* Ba6Ag3Au (P21/m), Ag and Au on each other's sites, charge: 0: r2SCAN site-exchange energy for two neighboring atoms -0.07 eV
* NbNi0.5Cr0.5P (Pnma), random alloy: r2SCAN ΔHf -0.82 eV per atom